HSE06 run on GaN, F-Zn pair (F_i–Zn_Ga), charge -1, spin 1/2, about Cs symmetry, nucleus: Ga with 4 N at 1.95 to 1.96 Å, 2.68 Å from the atom with the most spin finished: e²qQ/h for ⁶⁹Ga = 5.28 MHz, η = 0.69, net unpaired spin inside the atomic Voronoi polyhedron = -0.001 electrons, atomic s spin population ρs (PAW sphere) = -0.002 electrons, local p-channel spin population (PAW-sphere projection) = -0.004 electrons, d-orbital spin population in the atom's PAW sphere = 0.002 electrons